We ran r2SCAN-L on Ag1 Ba1 Mg2 Si1 (space group I4mm) (remark: doubtful: it includes the strain energy of another functional's geometry) and found that its enthalpy of formation is -0.31 eV atom⁻¹. We ran SCAN on Ca1 Fe1 O6 Sc2 (space group R-3) (remark: doubtful: it includes the strain energy of another functional's geometry) and found that its enthalpy of formation is -2.96 eV atom⁻¹. We ran PET-OMat-S (machine-learned potential) on Fe5Tl (space group P4/mmm) and found that its enthalpy of formation is 0.26 eV atom⁻¹. When Co1 Li3 Ni12 (space group P4/mmm) is calculated with PBEsol, the enthalpy of formation is 0.04 eV atom⁻¹. When MnTiCu (space group P4/nmm) is calculated with RPA@r2SCAN, the enthalpy of formation is 0.03 eV atom⁻¹. Experimentally, O3 Pb1 Ti1 (macedonite, P4mm) has a formation enthalpy of -1198.7 kJ/mol (298.15 K). We ran LAK on O3 Pb1 Ti1 (space group R-3c) (remark: doubtful: it includes the strain energy of another functional's geometry) and found that its enthalpy of formation is -2.65 eV atom⁻¹. When Mg6 S1 Se2 Te3 (space group Pm) is calculated with PBEsol, the enthalpy of formation is -1.03 eV atom⁻¹. We ran optB86b-vdW on Ga2 Ti1 Zn1 (space group P4/mmm) and found that its enthalpy of formation is -0.40 eV atom⁻¹. We ran AM05 on TaTiPt10 (space group C2/m) (remark: doubtful: it includes the strain energy of another functional's geometry) and found that its enthalpy of formation is -0.57 eV atom⁻¹. We ran PET-MAD-S 1.6 (machine-learned potential) on Tl2NbSCl5 (space group I4mm) and found that its enthalpy of formation is -1.35 eV atom⁻¹. We ran r2SCAN on ordered Ba0.5Sr1.5LaO3 (space group C2) (remark: doubtful: it includes the strain energy of another functional's geometry) and found that its enthalpy of formation is -2.96 eV atom⁻¹. When Mg1 N1 Sc2 (space group P6_3/mmc) is calculated with SevenNet-0 (machine-learned potential), the enthalpy of formation is -1.05 eV atom⁻¹. When Mo3 Se2 Te6 Zr1 (space group P3m1) is calculated with rev-vdW-DF2, the enthalpy of formation is -0.46 eV atom⁻¹. We ran LDA on Br7 Nb3 Te1 (space group P3m1) (remark: doubtful: it includes the strain energy of another functional's geometry) and found that its enthalpy of formation is -1.23 eV atom⁻¹. When ordered Mg0.5Zn0.5ZrP2O8 (space group C2/m) is calculated with r2SCAN, the enthalpy of formation is -2.82 eV atom⁻¹. When Pt5 Zn3 (space group Cmmm) is calculated with MACE-MPA-0 (machine-learned potential), the enthalpy of formation is -0.46 eV atom⁻¹. When Rh1 Sb1 Te1 (space group Pmn2_1) is calculated with MACE-MPA-0 (machine-learned potential), the enthalpy of formation is -0.53 eV atom⁻¹. We ran PBEsol on Cr1 Cu6 Mn1 (space group P4/mmm) (remark: not the ground state) and found that its enthalpy of formation is 0.23 eV atom⁻¹. We ran r2SCAN on ordered YHf0.5Zr0.5Zn6 (space group P-6m2) and found that its enthalpy of formation is -0.30 eV atom⁻¹. When La1 Pb2 Pt2 (space group P4/nmm) is calculated with optB88-vdW (remark: doubtful: it includes the strain energy of another functional's geometry), the enthalpy of formation is -0.46 eV atom⁻¹. When Cr1 F6 Ni1 (space group R-3) is calculated with HSE06, the enthalpy of formation is -2.56 eV atom⁻¹. We ran LDA on Ba2Hf2ZrO8 (space group C2/m) (remark: doubtful: it includes the strain energy of another functional's geometry) and found that its enthalpy of formation is -3.66 eV atom⁻¹. When Co1 Ge1 Si1 (space group Pnma) is calculated with PET-OMat-S (machine-learned potential), the enthalpy of formation is -0.11 eV atom⁻¹. When Br4 Ge1 Pb1 (space group P2/m) is calculated with PET-OMat-S (machine-learned potential) (remark: doubtful: it includes the strain energy of another functional's geometry), the enthalpy of formation is -0.88 eV atom⁻¹. When ordered MgPbS0.5Se1.5 (space group P3m1) is calculated with HSE06, the enthalpy of formation is -0.90 eV atom⁻¹. We ran r2SCAN on hexagonal Laves phase Mn2Co3Ge (space group P6_3/mmc) and found that its enthalpy of formation is -0.19 eV atom⁻¹. We ran r2SCAN on F6 Mo1 Sb1 (space group R-3) and found that its enthalpy of formation is -2.47 eV atom⁻¹. When C6 Mo2 Nb1 Si3 (space group P3m1) is calculated with r2SCAN, the enthalpy of formation is 0.01 eV atom⁻¹. When Hg1 Pb1 Se4 Zn2 (space group P3m1) is calculated with vdW-DF-cx, the enthalpy of formation is -0.40 eV atom⁻¹. We ran LDA on V4Co4SiGe3 (space group P-43m) (remark: doubtful: it includes the strain energy of another functional's geometry) and found that its enthalpy of formation is -0.47 eV atom⁻¹. When Cr2 Si3 Y2 (space group C2/m) is calculated with HSE06 (remark: doubtful: it includes the strain energy of another functional's geometry), the enthalpy of formation is -0.01 eV atom⁻¹. We ran r2SCAN on C7 Nb3 Si4 (space group R3m) and found that its enthalpy of formation is -0.08 eV atom⁻¹.